{"compound": "Ag2AuSn", "space_group": "Pm", "method": "PBEsol", "density of states within about 0.2 eV of the Fermi level [states/eV per atom]": 0.298}
{"compound": "Ti2V2WMo", "space_group": "C2/m", "method": "LDA", "density of states within about 0.2 eV of the Fermi level [states/eV per atom]": 1.232}
{"compound": "ZrVC2", "space_group": "R-3m", "method": "optB88-vdW", "density of states within about 0.2 eV of the Fermi level [states/eV per atom]": 0.467, "mean Fermi velocity [10⁵ m/s]": 3.829}
{"compound": "Si-II", "method": "WC", "density of states within about 0.2 eV of the Fermi level [states/eV per atom]": 0.362, "mean Fermi velocity [10⁵ m/s]": 12.60, "energy relative to the R-3 structure [meV/atom]": 87.60}
{"compound": "ReSSe", "system": "atomically thin sheet", "method": "r2SCAN+SOC", "density of states within about 0.2 eV of the Fermi level [states/eV per atom]": 0.294}
{"compound": "RbScNiN2", "space_group": "P-4m2", "method": "PBE", "density of states within about 0.2 eV of the Fermi level [states/eV per atom]": 0.186}
{"compound": "Sn3Si7", "space_group": "R3m", "system": "ε_biax = -0.75% in the (0001) plane", "method": "PBEsol", "density of states within about 0.2 eV of the Fermi level [states/eV per atom]": 0.073, "energy relative to the unstrained cell [meV/atom]": 1.341, "mean in-plane stress, positive in tension [GPa]": -1.166}
{"compound": "B1 NbC", "system": "at 10 GPa", "method": "PBEsol", "density of states within about 0.2 eV of the Fermi level [states/eV per atom]": 0.344, "mean Fermi velocity [10⁵ m/s]": 8.524, "enthalpy relative to the zinc blende structure [meV/atom]": -825.0}
{"compound": "PtAg3", "space_group": "Pm-3m", "method": "AM05", "remark": "doubtful", "density of states within about 0.2 eV of the Fermi level [states/eV per atom]": 0.299}
{"compound": "CuCo7", "space_group": "P4/mmm", "method": "PBEsol", "density of states within about 0.2 eV of the Fermi level [states/eV per atom]": 1.128, "spin polarisation near the Fermi level [%]": -72.54, "largest spin moment on one atom [μB]": 1.648}
{"compound": "W2V3C5", "space_group": "I-4m2", "method": "PBEsol", "density of states within about 0.2 eV of the Fermi level [states/eV per atom]": 0.643}
{"compound": "LaB6", "space_group": "Pm-3m", "system": "+1.5% uniaxial strain along [001]", "method": "PBEsol+D3(BJ)", "density of states within about 0.2 eV of the Fermi level [states/eV per atom]": 0.126, "energy relative to the unstrained cell [meV/atom]": 3.353, "uniaxial stress, positive in tension [GPa]": 7.293}
{"compound": "Zr2TiC", "space_group": "P63/mmc", "system": "ε_biax = +1.6% in the (0001) plane", "method": "LDA", "density of states within about 0.2 eV of the Fermi level [states/eV per atom]": 0.643}
{"compound": "Cd2AsI", "space_group": "P-6m2", "system": "at 1 GPa", "method": "PBEsol", "density of states within about 0.2 eV of the Fermi level [states/eV per atom]": 0.249, "mean Fermi velocity [10⁵ m/s]": 5.321}
{"compound": "PdSnSb2", "space_group": "R3m", "system": "sheared by +1.5% between the [11-20] and [1-100] axes", "method": "LAK", "density of states within about 0.2 eV of the Fermi level [states/eV per atom]": 0.367, "mean Fermi velocity [10⁵ m/s]": 7.500}
{"compound": "Co3Pd", "space_group": "P-6m2", "method": "PBE", "density of states within about 0.2 eV of the Fermi level [states/eV per atom]": 1.034, "mean Fermi velocity [10⁵ m/s]": 2.868, "spin polarisation near the Fermi level [%]": -70.19, "largest spin moment on one atom [μB]": 1.781, "Drude plasma energy (mean over directions) [eV]": 5.797, "Drude plasma energy (in the basal plane) [eV]": 6.029}